Calculated properties

formula	symmetry	system	experiment	theory	remark	result
LaPdSn2	Cmcm	-	-	BEEF-vdW	doubtful: it includes the strain energy of another functional's geometry	formation energy from the elements -0.72 eV atom⁻¹
Ag$_{4}$AuSb$_{2}$Sn	#115	-	-	PBEsol	-	electronic density of states near the Fermi level (within about 0.2 eV) 0.318 states/eV per atom
Cu$_{2}$GeHgSe$_{2}$Te$_{2}$	#38	under uniaxial strain of +2.4% in the [100] direction	-	r2SCAN	-	E(ε) − E(0) 2.609 meV atom⁻¹; applied uniaxial stress (σ > 0 for tension) 1.405 GPa
CoMn$_{2}$Ni$_{3}$	#65	-	-	r2SCAN	-	electronic density of states near the Fermi level (within about 0.2 eV) 0.487 states/eV per atom; electron spin polarization in an energy window around E$_{F}$ -44.96 %; max. atomic spin moment m$_{s}$ 3.586 Bohr magnetons
NaO2Br	C2/c	on the lattice of NaO2Cl	-	PBEsol	-	theoretical E$_{g}$ 1.39 eV
Ag$_{6}$AlCo	#123	+0.75% biaxial strain parallel to (001)	-	r2SCAN	-	magnetization M 0.00 μ_B/atom
S$_{6}$Sn$_{2}$V	#12	-	-	r2SCAN+D3(BJ)	-	lattice parameter along the a axis 13.13 angstrom; lattice parameter b 3.540 angstrom; length of lattice vector c 8.616 angstrom; density 4.126 g cm⁻³; average nearest-neighbor distance 2.468 angstrom; β (conventional cell) 105.0 degrees
Co$_{2}$IrRhTa$_{4}$	#38	using the Zr$_{4}$IrRhCo$_{2}$ cell parameters	-	PBEsol	-	magnetization M 0.34 μ_B/atom
As$_{7}$Ga$_{5}$In$_{2}$	#160	-	-	r2SCAN	doubtful: the gap is so narrow that the bands may be inverted	orientationally averaged effective hole mass (harmonic average) 0.095 m_e
InGa4AlP6	Pmm2	+3% uniaxial strain along [001]	-	HSE06	-	theoretical E$_{g}$ 2.10 eV
elemental tantalum	#229	+0.5% biaxial strain parallel to (111)	-	HSE06	-	electronic density of states near the Fermi level (within about 0.2 eV) 1.077 states/eV per atom; mean carrier speed at the Fermi energy 7.027 10⁵ m/s; E(ε) − E(0) 0.457 meV atom⁻¹; average in-plane stress (tensile positive) 1.101 GPa
Sn3Zn3SeTe5	P2/m	-	-	r2SCAN	-	formation energy from the elements -0.24 eV atom⁻¹
uranium diarsenide	#62	+2.4% biaxial strain parallel to (100)	unstrained UAs2 (P4/nmm): band gap = 0 eV (a metal, no gap)	PBEsol	-	theoretical E$_{g}$ 0.00 eV
CoPt$_{7}$	#225	-	-	EAM (force field)	-	softest optical mode frequency at q = 0 (negative if unstable) 70.05 cm^-1
Al$_{4}$P$_{4}$SZn	#160	-	-	rev-vdW-DF2	-	orientationally averaged effective hole mass (harmonic average) 0.447 m_e
CrCoFe6Pt2Ni6	Cm	-	-	PBEsol	doubtful	electronic density of states near the Fermi level (within about 0.4 eV) 1.087 states/eV per atom; electron spin polarization in an energy window around E$_{F}$ -42.53 %; max. atomic spin moment m$_{s}$ 2.656 Bohr magnetons